First-principles data

NH2/NH-terminated amorphous Si3N4 (4.3 NH2/nm², 4.3 NH/nm²), reaction N-H* + Ru(EtCp)(NC4H4) → N-Ru(NC4H4)* + EtCpH (Ru(EtCp)(NC4H4) = (ethylcyclopentadienyl)(pyrrolyl)ruthenium), 10 Pa gas pressure, 1.16 nm² cell | transition-state theory on r2SCAN+rVV10 (remark: this method missed its lab check on sticking probabilities; its edge-sharing tetrahedra may be unusually reactive; one patch of a glass that a learned potential made; the slab has a lower form; with estimated vibrations) | log10(A / s⁻¹) for the reaction from the adsorbed state at 250 °C: 12.2 | log10 of the rate constant from the adsorbed state in s⁻¹ at 250 °C: -6.9
a-SiO2 with a surface OH coverage of 4.1 per nm², reaction O-[C3H9Si]* + AlMe2(OiPr) → O-AlMe(OiPr)* + [C3H9Si]Me (AlMe2(OiPr) = isopropoxodimethylaluminium) at a full inhibitor layer of (dimethylamino)trimethylsilane (bound by SiMe3(NMe2) + H* → SiC3H9* + C2H7N; 2.8 per nm²), less one molecule per cell,, 10 Pa gas pressure, 1.45 nm² cell | transition-state theory on r2SCAN+rVV10 (remark: not checked against measurements; one patch of a glass that a learned potential made; the slab has a lower form; with estimated vibrations) | log10(A / s⁻¹) for the reaction from the adsorbed state at 250 °C: 13.1 | log10 of the rate constant from the adsorbed state in s⁻¹ at 250 °C: -3.0
a-HfO2 with a surface OH coverage of 6.7 per nm², reaction TiCl4 → TiCl3* + Cl*, 10 Pa gas pressure, 1.19 nm² cell | transition-state theory on r2SCAN+rVV10 (remark: this method missed its lab check on sticking probabilities; a lower path may exist; a proton moves first, over the path's highest saddle; includes a surface proton's move; one patch of a glass that a learned potential made; other bonds change too; the adsorbed molecule has a nearly broken bond) | log10(A / s⁻¹) for the reaction from the adsorbed state at 250 °C: 11.9 | log10 of the rate constant from the adsorbed state in s⁻¹ at 250 °C: 6.5
bare Ru(0001), reaction [C2H3O2]* + Ru(EtCp)(dmpd) → dmpd* + [C2H3O2]Ru(EtCp)* (Ru(EtCp)(dmpd) = (2,4-dimethylpentadienyl)(ethylcyclopentadienyl)ruthenium) at a full inhibitor layer of acetic acid (bound by AcOH → C2H3O2* + ½ H2; 7.6 per nm²), less one molecule per cell,, 1.57 nm² cell, gas at 10 Pa | transition-state theory on r2SCAN+rVV10 (remark: not checked against measurements; from a constrained structure, not a true saddle; with estimated vibrations) | log10(A / s⁻¹) for the reaction from the adsorbed state at 250 °C: 14.0 | log10 of the rate constant from the adsorbed state in s⁻¹ at 250 °C: -29.8